Simulation summary

PBEsol predicts that the B step edge (close-packed, triangular microfacet) on the (111) face of cobalt metal (Fm-3m) (vicinal model: unreconstructed (775), single-height steps, terrace width = 13.4 Å) (remark: the same calculation in r2SCAN+rVV10 missed its lab check) has a formation energy per step-edge period of 468 meV and a step line energy of 191.1 meV/Å.